wurtz-stannite Cu2MgSiS4, wavelength: 589 by HSE06 with independent particles, at 589 nm → refractive index n at 589 nm from the HSE06 band structure (below the direct band gap) 2.42, refractive-index anisotropy Δn at 589 nm from the HSE06 electronic structure (when below the direct energy gap) 0.058
bismuth metasilicate (Bi2SiO5) (space group Cmc2_1, #36), wavelength: 589 by HSE06 with independent particles, at 589 nm → refractive index n at 589 nm from the HSE06 band structure (below the direct band gap) 2.12, refractive-index anisotropy Δn at 589 nm from the HSE06 electronic structure (when below the direct energy gap) 0.070
zircon-type ZrSiO4, wavelength: 589 by HSE06 with independent particles, at 589 nm → refractive index n at 589 nm from the HSE06 band structure (below the direct band gap) 1.89, refractive-index anisotropy Δn at 589 nm from the HSE06 electronic structure (when below the direct energy gap) 0.058
CeNi(BO3)2 (space group R-3, #148), wavelength: 589 by HSE06 with independent particles, at 589 nm → refractive index n at 589 nm from the HSE06 band structure (below the direct band gap) 2.04, refractive-index anisotropy Δn at 589 nm from the HSE06 electronic structure (when below the direct energy gap) 0.075